Calculated properties

compound  space group  case  theory  remark  result
LaTaO4  P-4m2  -  GGA-PBE  -  calculated smallest direct gap 2.481 eV
Li2HfWO6  R3  uniaxial [0001] strain of -4.5%, laterally clamped  PW91  doubtful  mean electron mass 1.30 m_e
Ti2RuCu  P4mm  -  PET-OMat-S (machine-learned potential)  -  volume 15 Å³/atom
Mg2SeSO8  Amm2  -  PBE+U  -  mean electron mass 0.68 m_e